Calculated properties

Crystal	Case	Functional	Shortest interfacial C–Ru bond, adsorbate C to surface Ru [Å]	Shortest interfacial O–Ru bond, adsorbate O to surface Ru [Å]	Longest C-H bond length in the adsorbate [Å]	Length of the C–C bond in the adsorbed state [Å]	C–O bond distance in the adsorbate [Å]	O–H bond distance in the adsorbate [Å]
adsorbed CH3CHOH on chd-precovered (1.9 nm⁻²) Ru(0001)	1.59 nm² cell, chd: 1,3-cyclohexadiene	rev-vdW-DF2	2.14	2.24	1.11	1.52	1.49	0.99